formula; symmetry; case; theory; result
MgPb2S2Se; I4/mmm; at 4 GPa; r²SCAN; average volume per atom 23 Å³/atom
LuScCu4O8; I-4; -; vdW-DF2; magnetization M 0.0 μ_B/atom